Calculated properties

Calculations on gaseous RuF2(CO)2⁺ (quartet, cation of: dicarbonyldifluororuthenium) with ωB97M-V//ωB97X-D3(BJ) yield an electronic spin-state splitting E_doublet − E_quartet of 0.49 eV.